We ran r2SCAN meta-GGA on zinc-blende InAs in F-43m (type: rock salt) and found that its ΔE (rock salt − this phase) is 241 meV per atom.

When WZ gallium monoarsenide is calculated with r2SCAN meta-GGA, the ΔE (rock salt − this phase) is 408 meV per atom.

We ran r2SCAN+rVV10 on aluminium antimonide (AlSb) in #216 and found that its ΔE (rock salt − this phase) is 272 meV per atom.